Simulation summary

formula & case & theory & surface preparation energy (distortion to the adsorption geometry) [eV] & distortion energy of the adsorbate, E$_{dist}$,ads [eV] & adsorbate-surface interaction energy E$_{int}$ at the adsorbed geometry [eV] & non-local van der Waals contribution to the adsorption energy [eV] \\
\hline
EtOH adsorbed on Co(0001), with a full layer of H in fcc hollows & non-dissociative adsorption, θ = 1.19 nm⁻² & r2SCAN+rVV10 & 0.01 & 0.00 & -0.35 & -0.23 \\